Q: What does PBEsol, Reuss's bound at 300 K give for lutetium scandium oxide (space group Pnma, #62)?
A: The PBEsol-calculated K_Reuss at room temperature is 166.9 GPa.

Task: estimate the r2SCAN result for Li5Nd2Zn3Sb6 (space group R3m).
Answer: ρ_calc 5.36 g/cm3, energy above the convex hull of competing phases 42 meV per atom and total DOS at the Fermi energy 0.20 per eV per atom

Task: estimate the the RPA on formation and cohesion (on PBEsol's orbitals) result for C14 zirconium dialuminide (space group P6_3/mmc, #194).
Answer: RPA cohesive energy 4.70 eV/atom

Q: What does r²SCAN+rVV10 give for PF3·H2O (space group P2_1, #4)?
A: The net magnetic moment μ is 0.0 Bohr magnetons per atom.